First-principles data

With r2SCAN+rVV10, we obtain for a surface Al atom (bonded to 9 Al, and to Si of the adsorbate; 0.3 Å above the adsorbate-free surface's top heavy atom) beside intact adsorbed SiH2I2 on clean Al(111) (areal coverage of 0.91 per square nanometer) a minimum Al–Al bond length of 2.84 Å, an upper end of the Al–Al bond-length range of 3.01 Å and a length of the Al-Si bond to the adsorbed species of 2.52 Å.